{"formula": "tetragonal Ba₃Sr₃La₂In₈", "sg": "I4/mmm, No. 139", "xc": "HSEsol", "mean density of states in a window of roughly ±0.4 eV centred on EF [states/eV per atom]": 0.503}
{"formula": "orthorhombic OsFeP₂", "sg": "Pmc2₁, No. 26", "xc": "SevenNet-0 (machine-learned potential)", "remark": "doubtful: it relaxed to a cell whose proportions differ from the given one's by over 8%", "bulk modulus B [GPa]": 217}
{"formula": "trigonal TiMn₃", "sg": "P3m1, No. 156", "case": "neutral manganese-on-titanium antisite defect (next to 12 Mn and 4 Ti), 36 atoms/cell", "xc": "DFT (PBEsol)", "mean outward relaxation of the nearest neighbours around the defect [Å]": -0.021, "maximum atomic displacement in the host lattice [Å]": 0.052}
{"formula": "tetragonal ScPt₅Sb", "sg": "P4/mmm, No. 123", "xc": "DFT (PBEsol)", "cell volume per atom [Å^3/atom]": 17.0}